Calculated properties

Task: estimate the TPSS result for In2KCSb (P4mm).
Answer: V/N 29 Å³ per atom